Task: estimate the DFT (r2SCAN) result for Ga$_{3}$N$_{11}$Si$_{6}$ (space group P-62m, #189).
Answer: energy of formation -0.92 eV/atom

Task: estimate the DFT (r2SCAN) result for ε-tricopper antimonide.
Answer: energy of formation 0.10 eV/atom
Experimentally, Cu3Sb (phase not stated) has a formation enthalpy of -2.5 kcal/mol, or -0.0271 eV/atom (298 K).

Q: What does DFT (r2SCAN) give for O$_{24}$P$_{6}$Sn$_{5}$Zn (space group R3, #146)?
A: The energy of formation is -2.13 eV/atom.

Task: estimate the DFT (r2SCAN) result for MgPd4 (space group I4/m).
Answer: energy of formation -0.39 eV/atom

Q: What does DFT (r2SCAN) give for Ca$_{2}$CuLa$_{2}$S$_{12}$Sb$_{4}$ (space group P1, #1)?
A: The energy of formation is -1.17 eV/atom.

Q: What does DFT (r2SCAN) give for CoSeTe (space group Pca2$_{1}$, #29)?
A: The energy of formation is -0.22 eV/atom.

Q: What does DFT (r2SCAN) give for AlFe$_{4}$Ir$_{3}$ (space group Pmmm, #47)?
A: The energy of formation is -0.38 eV/atom.

Task: estimate the DFT (r2SCAN) result for Tc$_{2}$TiV$_{2}$ (space group R-3m, #166).
Answer: energy of formation -0.44 eV/atom

Q: What does r2SCAN+rVV10 give for CuAu-ordered CuAlSe2 (space group P-4m2)?
A: The energy of formation is -0.72 eV/atom.

Task: estimate the DFT (r2SCAN) result for Al$_{2}$B$_{2}$Fe$_{2}$Pd (space group Cmmm, #65).
Answer: energy of formation -0.46 eV/atom

Task: estimate the DFT (r2SCAN) result for GdNSi$_{62}$ (space group R3m, #160).
Answer: energy of formation 0.02 eV/atom

Q: What does DFT (r2SCAN) give for Al$_{2}$Ca$_{3}$O$_{12}$Te$_{2}$ (space group I4$_{1}$/acd, #142)?
A: The energy of formation is -2.47 eV/atom.

Q: What does PBE0 give for AgO$_{32}$Sr$_{23}$Zr$_{4}$ (space group Cmmm, #65)?
A: The energy of formation is -2.89 eV/atom.

Task: estimate the r2SCAN+rVV10 result for CsGa$_{6}$Sc$_{12}$Te$_{12}$ (space group P-62m, #189).
Answer: energy of formation -1.18 eV/atom

Q: What does DFT (r2SCAN) give for rock-salt SnTe (space group Fm-3m)?
A: The energy of formation is -0.26 eV/atom.
Experiment gives it a formation enthalpy of -61 kJ/mol (cubic).

Q: What does DFT (r2SCAN) give for Ni2ZnAl (space group Fm-3m)?
A: The energy of formation is -0.46 eV/atom.